Calculated properties

Formula  Space group  Theory  Remark  Maximum zone-center phonon frequency (no LO-TO splitting) [cm⁻¹]
ordered Al<sub>0.5</sub>Ga<sub>0.5</sub>N  P3m1  DFT (PBE)  without LO-TO splitting  752